{"compound": "•N≡Ga3 center near the SiO2 interface with polar Al0.25Ga0.75N surfaces", "system": "0.9 Å into the Al0.25Ga0.75N from interface 2, the N face, (000-1), of Al0.25Ga0.75N against SiO2, total charge 0, reaction: N-H + H′2 → N-H′ + HH′", "method": "r2SCAN + transition-state theory with a kT/h prefactor", "remark": "one path at one site in one model; not checked against measurements", "log10 of the zero-point-corrected forward rate per second (at 125 °C)": -18.8, "log10 of the zero-point-corrected forward rate per second (at 400 °C)": -5.6, "log10 of the zero-point-corrected reverse rate per second (at 125 °C)": -18.8, "log10 of the zero-point-corrected reverse rate per second (at 400 °C)": -5.6}
{"compound": "normally bonded Si-Si pair close to the interface in SiO2-on-Si(001) model 2", "system": "1.9 Å into the Si from interface 1, total charge +1, reaction: Si-H-Si → Si-Si + H on a nearby anion", "method": "r2SCAN + transition-state theory with a kT/h prefactor", "remark": "one path at one site in one model; not checked against measurements", "log10 of the zero-point-corrected forward rate per second (at 125 °C)": -4.7, "log10 of the zero-point-corrected forward rate per second (at 400 °C)": 2.8}
{"compound": "a Ga dangling bond (backed by three N) near the interface of SiO2 on GaN(1-100)", "system": "0.7 Å into the GaN from interface 2, total charge 0, reaction: Ga• + HF → Ga-F + H", "method": "HSE06 + transition-state theory with a kT/h prefactor", "remark": "one path at one site in one model; an end point may not be fully relaxed; more than one step, with one saddle converged; not checked against measurements", "log10 of the zero-point-corrected forward rate per second (at 125 °C)": -4.5, "log10 of the zero-point-corrected forward rate per second (at 400 °C)": 2.8, "log10 of the zero-point-corrected reverse rate per second (at 125 °C)": 3.7, "log10 of the zero-point-corrected reverse rate per second (at 400 °C)": 7.7}
{"compound": "As_2O≡Ga• centre near the interface of Al2O3 on cation-terminated In0.5Ga0.5As(001)", "system": "0.5 Å into the In0.5Ga0.5As from interface 2, the lower cation-terminated (001) face of In0.5Ga0.5As against Al2O3, total charge -1, reaction: Ga-H + H in a bond of the channel → bare Ga + H2", "method": "r2SCAN + transition-state theory with a kT/h prefactor", "remark": "one path at one site in one model; the bonds that change differ from those named; not checked against measurements", "log10 of the zero-point-corrected forward rate per second (at 125 °C)": 5.3, "log10 of the zero-point-corrected forward rate per second (at 400 °C)": 8.6, "log10 of the zero-point-corrected reverse rate per second (at 125 °C)": 6.7, "log10 of the zero-point-corrected reverse rate per second (at 400 °C)": 9.4}
{"compound": "threefold-coordinated As with a dangling bond (bonded to three Ga) near the HfO2/GaAs(110) interface", "system": "1.3 Å into the GaAs from interface 1, the upper (110) face of GaAs against HfO2, total charge +1, reaction: As-H + H on an anion → bare As + H2", "method": "HISS + transition-state theory with a kT/h prefactor", "remark": "one path at one site in one model; an end point may not be fully relaxed; more than one step, with one saddle converged; HSE06 and r2SCAN have different tops; not checked against measurements", "log10 of the zero-point-corrected forward rate per second (at 125 °C)": -10.2, "log10 of the zero-point-corrected forward rate per second (at 400 °C)": -0.5}
{"compound": "Si dangling bond back-bonded to two Si and one O near the HfO2/Si(001) interface", "system": "0.4 Å into the Si from interface 1, the upper (001) face of Si against HfO2, total charge 0, reaction: Si-F + H2O → Si-OH + HF", "method": "r2SCAN+rVV10 + transition-state theory with a kT/h prefactor", "remark": "one path at one site in one model; an end point may not be fully relaxed; more than one step, with one saddle converged; not checked against measurements", "log10 of the zero-point-corrected forward rate per second (at 125 °C)": 5.1, "log10 of the zero-point-corrected forward rate per second (at 400 °C)": 8.5}
{"compound": "regular As-As bond near the Al2O3/As-terminated GaAs(001) interface", "system": "1.0 Å into the GaAs from interface 1, the upper As-terminated (001) face of GaAs against Al2O3, total charge 0, reaction: among the atoms of As-As + HF, a step that breaks As-H and forms As-H", "method": "r2SCAN + transition-state theory with a kT/h prefactor", "remark": "one path at one site in one model; a more direct path may be much lower; not checked against measurements", "log10 of the zero-point-corrected forward rate per second (at 125 °C)": -8.4, "log10 of the zero-point-corrected forward rate per second (at 400 °C)": 0.5, "log10 of the zero-point-corrected reverse rate per second (at 125 °C)": -1.2, "log10 of the zero-point-corrected reverse rate per second (at 400 °C)": 4.8}
{"compound": "V_O defect in the vicinity of the interface between HfO2/SiO2 and Si0.5Ge0.5(001) coherently strained to Si", "system": "1.1 Å into the amorphous SiO2 from interface 1, the upper (001) face of Si0.5Ge0.5 against SiO2, total charge 0, reaction: Si-Si + H2O → Si-OH + H-Si", "method": "r2SCAN + transition-state theory with a kT/h prefactor", "remark": "one path at one site in one model; may include a change elsewhere in the stack; not checked against measurements", "log10 of the zero-point-corrected forward rate per second (at 125 °C)": 7.0, "log10 of the zero-point-corrected forward rate per second (at 400 °C)": 9.6, "log10 of the zero-point-corrected reverse rate per second (at 125 °C)": -22.1, "log10 of the zero-point-corrected reverse rate per second (at 400 °C)": -7.5}
{"compound": "a regular O atom near the interface of amorphous HfO2 on amorphous InGaZnO4", "system": "5.6 Å into the amorphous HfO2 from interface 2, total charge +1, reaction: O-H → H on another O, sought towards the channel's middle", "method": "HSE06 + transition-state theory with a kT/h prefactor", "remark": "one path at one site in one model; not checked against measurements", "log10 of the zero-point-corrected forward rate per second (at 125 °C)": 0.0, "log10 of the zero-point-corrected forward rate per second (at 400 °C)": 5.5, "log10 of the zero-point-corrected reverse rate per second (at 125 °C)": -5.4, "log10 of the zero-point-corrected reverse rate per second (at 400 °C)": 2.3}
{"compound": "near-interface N-Si2 dangling bond in the Si3N4/Si(001) system", "system": "3.0 Å into the amorphous Si3N4 from interface 1, total charge 0, reaction: N-H → bare N + H on a nearby anion", "method": "HSE06 + transition-state theory with a kT/h prefactor", "remark": "one path at one site in one model; not checked against measurements", "log10 of the zero-point-corrected forward rate per second (at 125 °C)": -10.7, "log10 of the zero-point-corrected forward rate per second (at 400 °C)": -0.8, "log10 of the zero-point-corrected reverse rate per second (at 125 °C)": 0.8, "log10 of the zero-point-corrected reverse rate per second (at 400 °C)": 6.0}
{"compound": "O vacancy near the interface of HfO2/SiO2 on Si(001) (model 2)", "system": "0.5 Å into the amorphous SiO2 from interface 1, the upper (001) face of Si against SiO2, total charge 0, reaction: Si-Si + H2O → Si-OH + H-Si", "method": "RPBE + transition-state theory with a kT/h prefactor", "remark": "one path at one site in one model; the bonds that change differ from those named; not checked against measurements", "log10 of the zero-point-corrected forward rate per second (at 125 °C)": -17.0, "log10 of the zero-point-corrected forward rate per second (at 400 °C)": -4.6, "log10 of the zero-point-corrected reverse rate per second (at 125 °C)": -11.3, "log10 of the zero-point-corrected reverse rate per second (at 400 °C)": -1.2}
{"compound": "regular Ga-O bond near the interface of Al2SiO5 on GaN(0001)", "system": "0.1 Å into the amorphous Al2SiO5 from interface 1, the Ga face, (0001), of GaN against Al2SiO5, total charge 0, reaction: Ga-O + H2 → Ga-H + H-O", "method": "HISS + transition-state theory with a kT/h prefactor", "remark": "one path at one site in one model; not checked against measurements", "log10 of the zero-point-corrected forward rate per second (at 125 °C)": -2.6, "log10 of the zero-point-corrected forward rate per second (at 400 °C)": 3.9}